Simulation summary

HSE06 hybrid DFT run on magnesia, Au substituting for Mg (Au_Mg), charge +1, spin 1, about Oh symmetry, nucleus: Mg with 6 O at 2.06 to 2.10 Å, 4.26 Å from the atom with the most spin, mean of 6 alike (remark: the isotropic part lacks core polarization) finished: ²⁵Mg principal hyperfine coupling constant of smallest magnitude = -1.19 MHz, intermediate-magnitude principal value of the ²⁵Mg hyperfine tensor = -1.19 MHz, ²⁵Mg HFC principal component A_ii (largest in magnitude) = -2.07 MHz